Computed values

compound; space group; case; functional; remark; result; measured
Ge2SiN4; P21/m; -; GGA-PBE; -; directionally averaged hole effective mass (harmonic mean) 1.402 m₀; -
N₂NbZr; P3̄m1; -; WC; doubtful: it includes the strain energy of another functional's geometry; enthalpy of formation -1.56 eV per atom; -
Cs₂O₁₂SrV₄; P4/mmm; -; r²SCAN; -; net magnetic moment μ 0.00 μB/atom; -
Ge₂Hf₅Si₆W₃; Pmm2; uniaxial strain ∥ [010]: +2.4%; GGA-PBEsol; -; V/N 16.5 Å³ per atom; -
ZnGa2Se4; Ama2; -1% biaxial strain in the (001) plane; PET-MAD-S 1.6 (machine-learned potential); -; V/N 24.1 Å³ per atom; -
HfSnSe2Te2; Pm; +2.4% biaxial strain in the (100) plane; r2SCAN+D3(BJ); -; "longest Te bond length in the first coordination shell 2.966 Å; lattice strain perpendicular to the (100) planes -2.722 %"; -
CsI (caesium iodide); Pm3̄m; in the TlI lattice; DFT-LDA; -; "Hill-averaged Poisson ratio 0.310; polycrystalline longitudinal sound velocity 3.549 km/s; polycrystalline shear wave velocity 1.863 km/s; elastic-constant Debye temperature T_D 192.1 K"; "unstrained CsI (CsCl structure, Pm-3m): transverse speed of sound 1.267 km/s (polycrystal, derived from elastic constants and density, VRH average), Debye temperature 126.2 K (0 K, from elastic constants, low-temperature limit); unstrained CsI (CsCl type, Pm-3m): longitudinal speed of sound 2.225 km/s (286 K, Hill average of single-crystal elastic constants, ultrasonic pulse); unstrained CsI (cubic, Pm-3m): Poisson's ratio 0.27 (293 K, polycrystal average from single-crystal data)"
TiZn₂; I4/mmm; -; PET-OMat-S (machine-learned potential); -; enthalpy of formation -0.19 eV per atom; -